DFT results

Task: estimate the HSE result for Pb₃Te₂Br₂ (No. 12) (remark: doubtful: it includes the strain energy of another functional's geometry).
Answer: formation energy -0.69 eV/atom

Q: What does BEEF-vdW give for Fe2S3N (Cc) (remark: doubtful: it includes the strain energy of another functional's geometry)?
A: The formation energy is -0.14 eV/atom.

Task: estimate the LAK result for Sr2Ge3Se8 (C2/m) (remark: doubtful: it includes the strain energy of another functional's geometry).
Answer: formation energy -0.63 eV/atom

Q: What does rev-vdW-DF2 give for WZrS2Se2 (P3m1)?
A: The formation energy is -0.96 eV/atom.